At the DFT-HSE06 level, an O vacancy with added OH near the interface of nitrided SiO2 on the polar faces of 4H-SiC (0.9 Å into the amorphous SiO2 from interface 1, the Si face, (0001), of 4H-SiC against nitrided SiO2) (remark: one site in one model; a lower structure may be missing; not checked against measurements) shows a passivation reaction energy (negative if exothermic) exchanging atoms with H2 molecules and O2 molecules (Fermi level at mid-gap of 4H-SiC) of -4.40 eV and a reaction energy for defect + H2O → passivated defect + 1/2 H2 (negative if exothermic), Fermi level at midgap of 4H-SiC of -1.78 eV.